## triclinic ordered In0.6Ga0.4As0.2Sb0.8 (#1), Pb_In (next to 1 As and 3 Sb), 1 in 9
hybrid DFT (HSE06) results
calculated energy separation between the highest filled and lowest empty states: 0.000 eV

## rhombohedral ordered Sn0.0625Ge0.5625Si0.375 (#160), neutral Sn_Si (site 5 of 6), 48-atom cell
DFT-LDA results
calculated energy separation between the highest filled and lowest empty states: 0.134 eV

## 1T-titanium disulfide, W_Ti, 1 in 9
hybrid DFT (HSE06) results
calculated energy separation between the highest filled and lowest empty states: 0.000 eV

## In6PAs4Sb (P3m1)
hybrid DFT (HSE06) results
calculated energy separation between the highest filled and lowest empty states: 0.129 eV

## tetragonal CdZn2Se3 (#119), neutral Zn_i, 30-atom cell
mBJ results
calculated energy separation between the highest filled and lowest empty states: 1.120 eV

## rhombohedral ordered PbS0.25Se0.25Te0.5 (#166), Cl_Se, 1 in 4
DFT-LDA results
calculated energy separation between the highest filled and lowest empty states: 0.000 eV

## 2H-silver aluminate, Ru_Ag, 1 in 8
DFT (PBEsol) results
calculated energy separation between the highest filled and lowest empty states: 0.000 eV

## trigonal YSc4AlN6 (#156)
optB86b-vdW results
calculated energy separation between the highest filled and lowest empty states: 0.062 eV

## monoclinic Cs2SrPb2Se4 (#12), neutral Va_Se (7-fold site), 27-atom cell
HISS+SOC results
calculated energy separation between the highest filled and lowest empty states: 0.881 eV

## trigonal Hf2TiS4Se2 (#164), As_Se, 1 in 8
HSE06+D3(BJ) results
calculated energy separation between the highest filled and lowest empty states: 0.000 eV

## orthorhombic ordered In0.2Ga0.6Al0.2N (#44), neutral Va_In, 50-atom cell
hybrid DFT (HSE06) results
calculated energy separation between the highest filled and lowest empty states: 0.949 eV
net spin magnetisation per cell: 3 Bohr magnetons
max. atomic spin moment m_s: 0.666 Bohr magnetons

## rhombohedral ordered Cd0.5Hg0.5S0.25Te0.75 (#160), As_S, 1 in 4
DFT (r2SCAN) results
calculated energy separation between the highest filled and lowest empty states: 0.000 eV

## monoclinic CdGa6N2P5 (#5), far pair
AM05 results
calculated energy separation between the highest filled and lowest empty states: 0.000 eV

## tetragonal digallium pentatelluride (#87), Nb_Ga, 12.5% Nb
DFT (PBEsol) results
calculated energy separation between the highest filled and lowest empty states: 0.000 eV

## monoclinic PbCd3Se2Te2 (#8), Bi_Te (next to 4 Cd), 1 in 8
hybrid DFT (HSE06) results
calculated energy separation between the highest filled and lowest empty states: 0.000 eV

## SrSi2-type barium disilicide, N_Si, 6.25% N
hybrid DFT (HSE06) results
calculated energy separation between the highest filled and lowest empty states: 0.000 eV

## shandite Ni3Pb2S2
hybrid DFT (HSE06) results
calculated energy separation between the highest filled and lowest empty states: 0.000 eV

## tetragonal ordered InP0.25As0.5Sb0.25 (#121), Ti_In, 1 in 16
DFT (PBEsol) results
calculated energy separation between the highest filled and lowest empty states: 0.000 eV

## In2Ga3As3Sb2 (Cm), Te substituting for As (site 1 of 3), 1 in 9
r²SCAN+D3(BJ) results
calculated energy separation between the highest filled and lowest empty states: 0.000 eV

## tetragonal Ag2ZnSiTe4 (#82), I_Te, 1 in 20
DD-r²SCANH results
calculated energy separation between the highest filled and lowest empty states: 0.958 eV
net spin magnetisation per cell: 1 Bohr magnetons
max. atomic spin moment m_s: 0.211 Bohr magnetons

## BaBiO3 (R3), Ge substituting for Bi (site 2 of 2), 1 in 8
DD-r²SCANH results
calculated energy separation between the highest filled and lowest empty states: 1.857 eV
net spin magnetisation per cell: 1 Bohr magnetons
max. atomic spin moment m_s: 0.149 Bohr magnetons

## cubic magnesium germanide
WC results
calculated energy separation between the highest filled and lowest empty states: 0.074 eV

## trigonal YPdAs (#157)
hybrid DFT (HSE06) results
calculated energy separation between the highest filled and lowest empty states: 0.060 eV

## orthorhombic ordered In0.5Ga0.5As0.625Sb0.375 (#38)
DFT-LDA results
calculated energy separation between the highest filled and lowest empty states: 0.000 eV

## WMoSeTe3 (Pmm2), neutral W vacancy (next to 2 Se and 4 Te), 24-atom cell
optB88-vdW results
calculated energy separation between the highest filled and lowest empty states: 0.000 eV

## orthorhombic ordered AlP0.5Sb0.5 (#26), Pb_Al (site 2 of 2), 1 in 16
hybrid DFT (HSE06) results
calculated energy separation between the highest filled and lowest empty states: 0.000 eV

## InGa3PSb3 (R3m), Ge substituting for Ga, 1 in 12
DFT (r2SCAN) results
calculated energy separation between the highest filled and lowest empty states: 0.000 eV

## La2PbI2 (R-3m), neutral La vacancy, 35-atom cell
r²SCAN+rVV10 results
calculated energy separation between the highest filled and lowest empty states: 0.000 eV

## orthorhombic Sc2SSe2 (#71), As_Se, 4.17% As
DFT (r2SCAN) results
remark: doubtful: the cells may be in different spin or electronic states, so their differences needn't come from the stated change
calculated energy separation between the highest filled and lowest empty states: 0.000 eV

## triclinic TlHSnF6 (#1), neutral Va_F (site 6 of 6), 36-atom cell
DD-RSH-CAM results
calculated energy separation between the highest filled and lowest empty states: 4.219 eV
net spin magnetisation per cell: 1 Bohr magnetons
max. atomic spin moment m_s: 0.210 Bohr magnetons

## orthorhombic ordered Hg0.75Zn0.25Te (#38), As_Te (next to 3 Hg and 1 Zn), 6.25% As
DFT (r2SCAN) results
calculated energy separation between the highest filled and lowest empty states: 0.000 eV

## Ga5AlAs4Sb2 (Pmm2), neutral As vacancy (site 2 of 4), 24-atom cell
DFT (r2SCAN) results
calculated energy separation between the highest filled and lowest empty states: 0.000 eV